First-principles data

TiCrSi2 (Cmmm) was studied in DFT-r2SCAN, where its density ρ equals 4.81 g/cm³, its energy above the lowest-energy combination of other phases equals 51 meV/atom, its E_coh per atom equals 4.87 eV/atom and its DOS at the Fermi level equals 0.48 per eV per atom.

Zr3N4 (Cmcm) was studied in DFT-r2SCAN, where its density ρ equals 6.38 g/cm³, its energy above the lowest-energy combination of other phases equals 31 meV/atom and its E_coh per atom equals 6.95 eV/atom. As measured, Zr3N4 (cubic (c-Zr3N4), I-43d) has a density of 7.15 g/cm³.

lithium niobate-type MgGeO3 was studied in DFT-r2SCAN, where its density ρ equals 5.09 g/cm³, its energy above the lowest-energy combination of other phases equals 79 meV/atom and its E_coh per atom equals 5.09 eV/atom. Measurements on MgGeO3 (ilmenite, R-3) find a density of 4.97 g/cm³.

IrSbTe4 (P1) was studied in r2SCAN+rVV10, where its density ρ equals 8.06 g/cm³, its energy above the lowest-energy combination of other phases equals 51 meV/atom, its E_coh per atom equals 3.60 eV/atom and its DOS at the Fermi level equals 0.05 per eV per atom.

Within DFT-r2SCAN, Ti2TaVN6 (P-4m2) is found to have a density ρ of 6.38 g/cm³, an energy above the lowest-energy combination of other phases of 95 meV/atom, an E_coh per atom of 6.39 eV/atom and a DOS at the Fermi level of 0.27 per eV per atom.

Within r2SCAN+rVV10, ZnAl2GeSe6 (P2) is found to have a density ρ of 4.51 g/cm³ and an E_coh per atom of 3.70 eV/atom.

Sc2S3 (Fddd) was studied in r2SCAN+rVV10, where its density ρ equals 2.94 g/cm³ and its E_coh per atom equals 5.75 eV/atom. Experiment gives it a density of 2.917 g/cm³ (x-ray) and a cohesive energy of 5.71 eV per atom (heats of formation).

Within vdW-DF3-opt2, Bi2GeTe4 (R-3m) is found to have a density ρ of 7.35 g/cm³ and an energy above the lowest-energy combination of other phases of 4 meV/atom. Measurements on it find a density of 7.54 g/cm³ (hexagonal, experimental density).

AgCuRhTiO4 (C2/m) was studied in r2SCAN+U, where its density ρ equals 6.99 g/cm³, its energy above the lowest-energy combination of other phases equals 95 meV/atom and its DOS at the Fermi level equals 0.20 per eV per atom.

CoNi (P-6m2) was studied in DFT-PBEsol, where its density ρ equals 9.40 g/cm³, its energy above the lowest-energy combination of other phases equals 21 meV/atom and its DOS at the Fermi level equals 0.96 per eV per atom.

Within DFT-r2SCAN, Y3Sn (P63/mmc) is found to have a density ρ of 5.58 g/cm³, an energy above the lowest-energy combination of other phases of 110 meV/atom, an E_coh per atom of 4.37 eV/atom and a DOS at the Fermi level of 0.46 per eV per atom.

Ba2SrFeN3 (P4/nmm) was studied in DFT-r2SCAN, where its density ρ equals 5.16 g/cm³, its energy above the lowest-energy combination of other phases equals 298 meV/atom, its E_coh per atom equals 4.02 eV/atom and its DOS at the Fermi level equals 0.67 per eV per atom.

La2Ge2VN5 (P-4) was studied in DFT-r2SCAN, where its density ρ equals 5.71 g/cm³, its energy above the lowest-energy combination of other phases equals 72 meV/atom and its E_coh per atom equals 5.44 eV/atom.

Within DFT-r2SCAN, Ca4P2Se (Pnma) is found to have a density ρ of 2.69 g/cm³, an energy above the lowest-energy combination of other phases of 125 meV/atom and an E_coh per atom of 4.01 eV/atom.

GdB2C (Pbam) was studied in DFT-r2SCAN, where its density ρ equals 7.18 g/cm³, its energy above the lowest-energy combination of other phases equals 9 meV/atom, its E_coh per atom equals 6.55 eV/atom and its DOS at the Fermi level equals 0.20 per eV per atom.

NiPd2Cu (P4/mmm) was studied in DFT-r2SCAN, where its density ρ equals 10.63 g/cm³, its energy above the lowest-energy combination of other phases equals 43 meV/atom, its E_coh per atom equals 4.21 eV/atom and its DOS at the Fermi level equals 0.67 per eV per atom.

Within r2SCAN+rVV10, Mn3InGaAs4 (P3m1) is found to have a density ρ of 6.14 g/cm³, an energy above the lowest-energy combination of other phases of 44 meV/atom, an E_coh per atom of 3.51 eV/atom and a DOS at the Fermi level of 0.31 per eV per atom.

La2Ga2O3 (P-3m1) (no spin) was studied in DFT-r2SCAN, where its density ρ equals 6.42 g/cm³, its E_coh per atom equals 5.56 eV/atom and its DOS at the Fermi level equals 0.116 per eV per atom.

Within r2SCAN+U+rVV10, Bi2NiHfO6 (R-3m) is found to have a density ρ of 9.09 g/cm³ and an energy above the lowest-energy combination of other phases of 195 meV/atom.

Within r2SCAN+rVV10, Hf2Si3Bi2 (Pm) is found to have a density ρ of 9.54 g/cm³, an energy above the lowest-energy combination of other phases of 80 meV/atom, an E_coh per atom of 5.13 eV/atom and a DOS at the Fermi level of 0.33 per eV per atom.

Within r2SCAN+rVV10, Zn2OS (P21) (no spin) is found to have a density ρ of 4.75 g/cm³ and an E_coh per atom of 3.57 eV/atom.

TaMo4C (P4/nmm) was studied in DFT-r2SCAN, where its density ρ equals 11.25 g/cm³, its energy above the lowest-energy combination of other phases equals -10 meV/atom, its E_coh per atom equals 6.59 eV/atom and its DOS at the Fermi level equals 0.42 per eV per atom.

MoGe2 (Fddd) was studied in DFT-r2SCAN, where its density ρ equals 8.72 g/cm³, its E_coh per atom equals 4.46 eV/atom and its DOS at the Fermi level equals 0.084 per eV per atom. Experiment gives MoGe2 (β, MoSi2 type, I4/mmm) a density of 8.91 g/cm³ (calculated from X-ray cell).

Within r2SCAN+U, Li3MnO2F2 (Cc) is found to have a density ρ of 3.51 g/cm³ and an energy above the lowest-energy combination of other phases of 52 meV/atom.

Within r2SCAN+rVV10, ScIrSbTe5 (C2/m) is found to have a density ρ of 7.20 g/cm³, an energy above the lowest-energy combination of other phases of 107 meV/atom, an E_coh per atom of 3.92 eV/atom and a DOS at the Fermi level of 0.19 per eV per atom.

Zn24ScMo7O40 (P3) (no spin) was studied in DFT-r2SCAN, where its density ρ equals 5.70 g/cm³, its E_coh per atom equals 4.50 eV/atom and its DOS at the Fermi level equals 0.111 per eV per atom.

LaMnHfO5 (C2) was studied in r2SCAN+U, where its density ρ equals 7.62 g/cm³ and its energy above the lowest-energy combination of other phases equals 143 meV/atom.

Within DFT-r2SCAN, LaHfCoSi (Pmm2) is found to have a density ρ of 7.89 g/cm³, an energy above the lowest-energy combination of other phases of 66 meV/atom, an E_coh per atom of 5.49 eV/atom and a DOS at the Fermi level of 0.52 per eV per atom.

Within r2SCAN+rVV10, Sn2MoTe5 (P312) is found to have a density ρ of 6.62 g/cm³, an energy above the lowest-energy combination of other phases of 24 meV/atom, an E_coh per atom of 3.42 eV/atom and a DOS at the Fermi level of 0.37 per eV per atom.

Within r2SCAN+rVV10, GaTiSbO6 (P212121) is found to have a density ρ of 5.82 g/cm³, an energy above the lowest-energy combination of other phases of 2 meV/atom and an E_coh per atom of 5.47 eV/atom.

Sr3NiO5 (C2/m) was studied in r2SCAN+U, where its density ρ equals 5.37 g/cm³, its energy above the lowest-energy combination of other phases equals 26 meV/atom and its DOS at the Fermi level equals 0.28 per eV per atom.

InBS3 (R32) was studied in r2SCAN+rVV10, where its density ρ equals 3.59 g/cm³, its energy above the lowest-energy combination of other phases equals 207 meV/atom, its E_coh per atom equals 4.05 eV/atom and its DOS at the Fermi level equals 0.02 per eV per atom.